DFT results

Within ωB97M-V/SMD//B3LYP-D4, the third intermediate in the aqueous cleavage of the Si-N bond of Si(NH2)2F-N(SiH3)2 (a cluster model of silicon nitride) by HO2⁻ (keeping its O-O bond) (3 further explicit waters, etchant at 1 mol/L, associative path; at this point: adduct) is found to have a WBI of the Si–N bond to the leaving group of 0.58, a partial charge on the central Si from IAO population analysis of 1.78 e and a partial charge on the leaving nitrogen from intrinsic atomic orbital analysis of -1.32 e.
the intermediate in the aqueous cleavage of the Si-N bond of SiF3-N(SiH3)2 (a cluster model of silicon nitride) by OH⁻ (1 further explicit water, etchant at 1 mol/L, associative path; at this point: adduct) was studied in ωB97M-V/SMD//B3LYP-D4, where its WBI of the Si–N bond to the leaving group equals 0.71, its partial charge on the central Si from IAO population analysis equals 1.95 e, its partial charge on the leaving nitrogen from intrinsic atomic orbital analysis equals -1.33 e and its Wiberg bond index of the newly formed Si–O bond equals 0.68.
the first transition state in the aqueous cleavage of the Si-N bond of Si(OSiH3)(NH2)2-NHSiH3 (a cluster model of silicon oxynitride) by HF2⁻ with NH4⁺ (3 further explicit waters, etchant at 1 mol/L, its parts already together, associative path; at this point: Si-F forms) was studied in ωB97M-V/SMD//B3LYP-D4, where its WBI of the Si–N bond to the leaving group equals 0.82, its partial charge on the central Si from IAO population analysis equals 1.81 e, its partial charge on the leaving nitrogen from intrinsic atomic orbital analysis equals -1.18 e and its Wiberg bond order (WBO) of the forming silicon–fluorine bond equals 0.12.
Within ωB97M-V/SMD//B3LYP-D4, the second transition state in the aqueous cleavage of the Si-N bond of Si(NHSiH3)(NH2)2-NH2 (a cluster model of silicon nitride) by F⁻ with NH4⁺ (3 further explicit waters, etchant at 1 mol/L, its parts already together, associative path; at this point: Si-N breaks) is found to have a WBI of the Si–N bond to the leaving group of 0.12, a partial charge on the central Si from IAO population analysis of 1.83 e and a partial charge on the leaving nitrogen from intrinsic atomic orbital analysis of -0.83 e.
Within ωB97M-V/SMD//B3LYP-D4, the second transition state in the aqueous cleavage of the Si-N bond of Si(OH)3-N(SiH3)2 (a cluster model of silicon nitride) by water (helped by acetic acid) (3 further explicit waters, etchant at 1 mol/L, associative path; at this point: Si-N breaks and H transfer) is found to have a WBI of the Si–N bond to the leaving group of 0.36, a partial charge on the central Si from IAO population analysis of 1.85 e and a partial charge on the leaving nitrogen from intrinsic atomic orbital analysis of -1.10 e.
Within ωB97M-V/SMD//B3LYP-D4, Int-1 of aqueous hydrolysis of Si–N in the SiCN model cluster Si(OH)$_{3}$–N(CH$_{3}$)SiH$_{3}$, with H$_{3}$PO$_{4}$ as helper (3 further explicit waters, etchant at 1 mol/L, associative path; at this point: adduct) is found to have a WBI of the Si–N bond to the leaving group of 0.43, a partial charge on the central Si from IAO population analysis of 1.84 e and a partial charge on the leaving nitrogen from intrinsic atomic orbital analysis of -0.78 e.
Within ωB97M-V/SMD//B3LYP-D4, the third intermediate in the aqueous cleavage of the Si-N bond of Si(OH)3-NHSiH3 (a cluster model of silicon nitride) by F⁻ (6 further explicit waters, etchant at 1 mol/L, associative path; at this point: adduct) is found to have a WBI of the Si–N bond to the leaving group of 0.32, a partial charge on the central Si from IAO population analysis of 1.85 e, a partial charge on the leaving nitrogen from intrinsic atomic orbital analysis of -0.94 e and a Wiberg bond index of the newly formed Si–F bond of 0.50.
the second transition state for breaking the Si-N bond between Si(NH$_{2}$)(OH)$_{2}$ and NHSiH$_{3}$ by HF plus H$_{3}$PO$_{4}$ in water, in a cluster model of silicon nitride (3 further explicit waters, etchant at 1 mol/L, its parts already together, associative path; at this point: H transfer) was studied in ωB97M-V/SMD//B3LYP-D4, where its WBI of the Si–N bond to the leaving group equals 0.61, its partial charge on the central Si from IAO population analysis equals 1.83 e and its partial charge on the leaving nitrogen from intrinsic atomic orbital analysis equals -1.08 e.
Within ωB97M-V/SMD//B3LYP-D4, third intermediate, H$_{3}$PO$_{4}$-assisted aqueous hydrolysis of Si-N in SiF$_{3}$-NHSiF$_{3}$ (Si₃N₄ cluster) (3 further explicit waters, etchant at 1 mol/L, associative path; at this point: adduct) is found to have a WBI of the Si–N bond to the leaving group of 0.41, a partial charge on the central Si from IAO population analysis of 1.95 e and a partial charge on the leaving nitrogen from intrinsic atomic orbital analysis of -0.98 e.
the first transition state in the aqueous cleavage of the Si-N bond of Si(OPO(OH)2)(OH)2-NHSiH3 (a cluster model of nitride in phosphoric acid) by OH⁻ with N(CH3)4⁺ (3 further explicit waters, etchant at 1 mol/L, its parts already together, associative path; at this point: Si-O forms and H transfer) was studied in ωB97M-V/SMD//B3LYP-D4, where its WBI of the Si–N bond to the leaving group equals 0.53, its partial charge on the central Si from IAO population analysis equals 1.87 e, its partial charge on the leaving nitrogen from intrinsic atomic orbital analysis equals -0.95 e and its Wiberg bond order (WBO) of the forming silicon–oxygen bond equals 0.17.
Within ωB97M-V/SMD//B3LYP-D4, the first intermediate along the reaction coordinate for breaking the Si-N bond of Si(NH$_{2}$)$_{2}$(OH)-NHSiH$_{3}$ (a cluster representing silicon nitride) with HF$_{2}$⁻ in aqueous medium (6 further explicit waters, etchant at 1 mol/L, associative path; at this point: adduct) is found to have a WBI of the Si–N bond to the leaving group of 0.75, a partial charge on the central Si from IAO population analysis of 1.80 e, a partial charge on the leaving nitrogen from intrinsic atomic orbital analysis of -1.18 e and a Wiberg bond index of the newly formed Si–F bond of 0.47.
Within ωB97M-V/SMD//B3LYP-D4, the first intermediate in the aqueous cleavage of the Si-N bond of SiF3-NHSiF3 (a cluster model of silicon nitride) by HF (3 further explicit waters, etchant at 1 mol/L, associative path; at this point: adduct) is found to have a WBI of the Si–N bond to the leaving group of 0.71, a partial charge on the central Si from IAO population analysis of 2.02 e and a partial charge on the leaving nitrogen from intrinsic atomic orbital analysis of -1.23 e.